DFT (r2SCAN) predicts that rhombohedral BiAlO<sub>3</sub> [R3c] has an E<sub>f</sub> of -2.3 eV per atom.